Computed values

Calculations on Fe1 Sn5 (space group I4/mcm) with r²SCAN yield a density of states within about 0.4 eV of the Fermi level of 0.469 states/eV per atom, a spin polarisation near the Fermi level of -4.78 %, a shear modulus (Hill average) of 16.22 GPa, a Young's modulus (Hill average) of 44.48 GPa, an elastic constant C11 of 80.62 GPa and an elastic constant C12 of 35.99 GPa. Calculations on Pd4 Si4 Ti3 (space group Immm) with OFR2 yield a density of states within about 0.4 eV of the Fermi level of 0.563 states/eV per atom. Calculations on Al2 Co1 Cu6 Pt3 (space group Cm) with GGA-PBEsol yield a density of states within about 0.4 eV of the Fermi level of 0.510 states/eV per atom, a spin polarisation near the Fermi level of -42.18 % and a largest spin moment on one atom of 1.431 μB. With r²SCAN, we obtain for Ca5Au2 (space group C2/c) a density of states within about 0.4 eV of the Fermi level of 0.776 states/eV per atom. With r2SCAN+rVV10, we obtain for TiV3Si2C6 (space group P3m1) (on the lattice of TiMo3Si2C6) (remark: doubtful: the average over energy may be far from the value at the Fermi level itself, and can even change the other way) a density of states within about 0.4 eV of the Fermi level of 0.419 states/eV per atom. Calculations on CdMnSn (space group P4/nmm) with GGA-PBEsol (remark: not the ground state) yield a density of states within about 0.4 eV of the Fermi level of 0.729 states/eV per atom, a highest zone-centre vibration of the computed cell of 217.0 cm⁻¹ and a largest spin moment on one atom of 3.119 μB. With SOGGA11, we obtain for Pb1 Pd4 Sc4 Sn1 (space group P4/m) a density of states within about 0.4 eV of the Fermi level of 0.514 states/eV per atom. With GGA-PBEsol, we obtain for Ag1 Au7 Cu1 Sn3 (space group Imm2) (under uniaxial strain of -2.4% in the [010] direction) a density of states within about 0.4 eV of the Fermi level of 0.314 states/eV per atom, an energy relative to the unstrained cell of 1.778 meV/atom and a uniaxial stress, positive in tension of -1.186 GPa. Calculations on Ge4 Hf3 Sb4 Sc1 (space group P-1) with GGA-PBEsol yield a density of states within about 0.4 eV of the Fermi level of 0.403 states/eV per atom and an energy relative to the I4mm order of 0.465 meV/atom. Calculations on In3 Pu1 (space group P4/mmm) (biaxially strained by +2.4% in the (001) plane) with r2SCAN+SOC (remark: not the ground state) yield a density of states within about 0.4 eV of the Fermi level of 0.966 states/eV per atom, a largest spin moment on one atom of 5.062 μB and a largest orbital moment on one atom, in size of 1.723 μB. With rVV10+SOC, we obtain for Fe3PbTe2 (space group P63/mmc) a density of states within about 0.4 eV of the Fermi level of 0.828 states/eV per atom, a largest spin moment on one atom of 2.643 μB and a largest orbital moment on one atom, in size of 0.109 μB. With GGA-PBEsol, we obtain for Hg5 S2 Se3 Sn1 Te1 (space group Cm) a density of states within about 0.4 eV of the Fermi level of 0.261 states/eV per atom. Calculations on Re2 S2 Se2 Te2 W1 (space group P3m1) with rVV10 yield a density of states within about 0.4 eV of the Fermi level of 0.568 states/eV per atom. Calculations on Ca3 Fe1 N3 (space group Cmcm) with GGA-PBEsol yield a density of states within about 0.4 eV of the Fermi level of 0.454 states/eV per atom and a spin polarisation near the Fermi level of 2.22 %. With PBEsol+SOC, we obtain for Hf1 Mn2 S8 Zr2 (space group C2/m) a density of states within about 0.4 eV of the Fermi level of 0.235 states/eV per atom, a largest spin moment on one atom of 4.040 μB and a largest orbital moment on one atom, in size of 0.006 μB. Calculations on Au8 Fe2 Nb1 (space group C2/m) with HSE yield a density of states within about 0.4 eV of the Fermi level of 0.319 states/eV per atom, a spin polarisation near the Fermi level of -14.24 % and a largest spin moment on one atom of 3.431 μB.